First-principles data

With LC-ωPBE-D3(BJ)/SMD//B3LYP-D4, we obtain for the splitting of the silicon model compound SiH(SiH<sub>3</sub>)<sub>2</sub>-SiH<sub>3</sub> at the Si-Si bond by the HF<sub>2</sub>⁻ anion in water (no additional explicit H2O molecules, 1 mol/L etchant, direct route without an adduct) (remark: this method missed its lab check; the change with temperature is unreliable; B3LYP-D4 and ωB97M-V disagree, so the saddle may be misplaced; a lower path may exist; with so few waters the barrier may be far off) a log10 of the reaction rate per bond in 1/s from the Eyring equation at 80 °C with 1 M etchant of -3.7.

Calculations on the aqueous cleavage of the Ge-Ge bond of Ge(GeH3)(OH)2-GeH3 (a cluster model of germanium) by HF (2 further explicit waters, etchant at 1 mol/L, direct path with no adduct) with r2SCAN-D4/SMD//B3LYP-D4 (remark: this method missed its lab check; the change with temperature is unreliable; ωB97M-V's barriers for Ge and SiGe are far above those from measured etch rates) yield a log10 of the reaction rate per bond in 1/s from the Eyring equation at 80 °C with 1 M etchant of -7.4.

Calculations on Si-Si oxidation in SiH(SiH<sub>3</sub>)(OH)-SiH<sub>3</sub> (Si cluster model) by aqueous H<sub>2</sub>O<sub>2</sub> + HF (3 additional explicit water molecules, 1 M preassociated etchant, single-step oxidation) with r2SCAN-D4/SMD//B3LYP-D4 (remark: this method missed its lab check; the change with temperature is unreliable) yield a log10 of the pseudo-first-order Eyring rate constant per bond in s⁻¹ at 80 °C and 1 mol/L preassociated etchant of 2.5.

Calculations on the aqueous cleavage of the Si-H bond of SiH(GeH3)2-H (a cluster model of SiGe) by HF2⁻ with NH4⁺ (3 further explicit waters, etchant at 1 mol/L, its parts already together, associative path) with LC-ωPBE-D3(BJ)/SMD//B3LYP-D4 (remark: this method missed its lab check; the change with temperature is unreliable) yield a log10 of the pseudo-first-order Eyring rate constant per bond in s⁻¹ at 80 °C and 1 mol/L preassociated etchant of -1.1.

With r2SCAN-D4/SMD//B3LYP-D4, we obtain for the breaking of the Si-N bond by H<sub>2</sub>PO<sub>4</sub>⁻(aq) in SiN_x modeled as the cluster Si(NH<sub>2</sub>)<sub>2</sub>(OH)-N(SiH<sub>3</sub>)<sub>2</sub> (associative pathway, 3 additional explicit waters, etchant concentration 1 mol/L) (remark: this method missed its lab check; the change with temperature is unreliable; ωB97M-V's Si-N barriers are far below those from measured etch rates) a log10 of the reaction rate per bond in 1/s from the Eyring equation at 80 °C with 1 M etchant of 7.2 and a log10 of the reaction rate per bond in 1/s from the Eyring equation at 160 °C with 1 M etchant of 6.4.

Calculations on ClO⁻-mediated Ge–Ge bond oxidation of the Ge model cluster GeH(GeH<sub>3</sub>)<sub>2</sub>–GeH<sub>3</sub> in water (+3 explicit H2O, 1 M etchant, 1-step oxidation) with LC-ωPBE-D3(BJ)/SMD//B3LYP-D4 (remark: this method missed its lab check; the change with temperature is unreliable; only the oxidant's O transfer was searched, and its Cl transfer may be much faster; ωB97M-V's barriers for Ge and SiGe are far above those from measured etch rates) yield a log10 of the reaction rate per bond in 1/s from the Eyring equation at 80 °C with 1 M etchant of -11.0.

With PBE0-D3(BJ)/SMD//B3LYP-D4, we obtain for NH<sub>2</sub>O⁻ attack on a SiH(GeH<sub>3</sub>)<sub>2</sub>-GeH<sub>3</sub> cluster representing SiGe with Si–Ge bond rupture in aqueous medium (associative pathway, 3 additional explicit waters, etchant concentration 1 mol/L) (remark: this method missed its lab check; the change with temperature is unreliable; ωB97M-V's barriers for Ge and SiGe are far above those from measured etch rates) a log10 of the reaction rate per bond in 1/s from the Eyring equation at 80 °C with 1 M etchant of 0.8.

Calculations on Si–C bond cleavage in the SiC or SiCO cluster model Si(OH)F<sub>2</sub>-CH<sub>2</sub>SiH<sub>3</sub> by NH<sub>2</sub>O⁻ in aqueous solution (associative pathway, 3 additional explicit waters, etchant concentration 1 mol/L) with PBE0-D3(BJ)/SMD//B3LYP-D4 (remark: this method missed its lab check; the change with temperature is unreliable) yield a log10 of the reaction rate per bond in 1/s from the Eyring equation at 80 °C with 1 M etchant of -4.3.

Calculations on the aqueous cleavage of the Si-H bond of SiH2(NH2)-H (a cluster model of hydrogen-rich nitride or polysilazane) by F⁻ (associative pathway, 3 additional explicit waters, etchant concentration 1 mol/L) with LC-ωPBE-D3(BJ)/SMD//B3LYP-D4 (remark: this method missed its lab check; the change with temperature is unreliable) yield a log10 of the reaction rate per bond in 1/s from the Eyring equation at 80 °C with 1 M etchant of 0.8.

Calculations on the aqueous cleavage of the Si-C bond of Si(OH)F2-CH2SiH3 (a cluster model of SiC or SiCO) by H3PO4 (3 further explicit waters, etchant at 1 mol/L, associative path) with PBE0-D3(BJ)/SMD//B3LYP-D4 (remark: this method missed its lab check; the change with temperature is unreliable) yield a log10 of the reaction rate per bond in 1/s from the Eyring equation at 80 °C with 1 M etchant of -12.2 and a log10 of the reaction rate per bond in 1/s from the Eyring equation at 160 °C with 1 M etchant of -9.6.

With DLPNO-CCSD(T)/CBS//B3LYP-D4 plus ωB97M-V/SMD solvation, we obtain for the aqueous oxidation of the Si-Si bond of SiH(SiH3)(OH)-SiH3 (a cluster model of silicon) by ClO⁻ (3 further explicit waters, etchant at 1 mol/L, one-step oxidation) (remark: this method missed its lab check; the change with temperature is unreliable; only the oxidant's O transfer was searched, and its Cl transfer may be much faster) a log10 of the reaction rate per bond in 1/s from the Eyring equation at 80 °C with 1 M etchant of 5.0.

Calculations on the Si–Ge bond oxidation reaction between SiH<sub>3</sub>-GeH<sub>3</sub> (cluster representation of SiGe) and the aqueous H<sub>2</sub>O<sub>2</sub>/HF system (+3 explicit H2O, [preassociated etchant] = 1 M, stepwise oxidation) with PBE0-D3(BJ)/SMD//B3LYP-D4 (remark: this method missed its lab check; the change with temperature is unreliable; ωB97M-V's barriers for Ge and SiGe are far above those from measured etch rates) yield a log10 of the pseudo-first-order Eyring rate constant per bond in s⁻¹ at 80 °C and 1 mol/L preassociated etchant of -5.7.

With DLPNO-CCSD(T)/CBS//B3LYP-D4 plus ωB97M-V/SMD solvation, we obtain for the aqueous-phase reaction of HF, with H<sub>3</sub>O⁺, on SiH<sub>3</sub>-H that breaks its Si-H bond (3 additional explicit water molecules, 1 M preassociated etchant, direct pathway without adduct formation) (remark: this method missed its lab check; the change with temperature is unreliable) a log10 of the pseudo-first-order Eyring rate constant per bond in s⁻¹ at 80 °C and 1 mol/L preassociated etchant of -3.8.

Calculations on Ge-O bond breaking by HF(aq) in SiGe modeled as a GeH<sub>2</sub>(SiH<sub>3</sub>)-OH cluster (associative pathway, 3 additional explicit waters, etchant concentration 1 mol/L) with PBE0-D3(BJ)/SMD//B3LYP-D4 (remark: this method missed its lab check) yield a log10 of the reaction rate per bond in 1/s from the Eyring equation at 25 °C with 1 M etchant of 2.5.

Calculations on the aqueous cleavage of the Si-N bond of Si(NHSiH3)(NH2)2-NH2 (a cluster model of silicon nitride) by OH⁻ with N(CH3)4⁺ (3 further explicit waters, etchant at 1 mol/L, its parts already together, associative path) with ωB97M-V/C-PCM//B3LYP-D4 (remark: this method missed its lab check; the change with temperature is unreliable; ωB97M-V's Si-N barriers are far below those from measured etch rates) yield a log10 of the pseudo-first-order Eyring rate constant per bond in s⁻¹ at 80 °C and 1 mol/L preassociated etchant of -0.1.

With LC-ωPBE-D3(BJ)/SMD//B3LYP-D4, we obtain for the Si-Si bond of the SiGe cluster model Si(OH)<sub>3</sub>-Si(GeH<sub>3</sub>)<sub>3</sub> undergoing oxidation by HO<sub>2</sub>⁻ in aqueous solution (stepwise oxidation mechanism, 3 additional explicit waters, etchant concentration 1 mol/L) (remark: this method missed its lab check; the change with temperature is unreliable) a log10 of the reaction rate per bond in 1/s from the Eyring equation at 80 °C with 1 M etchant of 2.4.